Computed values

Calculations on the reaction Ru(EtCp)* + H2 → RuH(EtCp)* + H* (with that H on an atom that held the fragment) on O-Ru(EtCp)*-modified a-HfO₂ (6.7 OH per square nanometre), the chemisorbed product of O-H* + Ru(EtCp)(dmpd) → O-Ru(EtCp)* + Hdmpd (1.19 nm² surface unit cell) with rev-vdW-DF2//r2SCAN+rVV10 (remark: not checked against measurements; an approximate top, which may be no true saddle; one patch of a glass that a learned potential made; the reference surface relaxed to a lower form) yield a ΔE‡ relative to the separated reactants of 0.46 eV.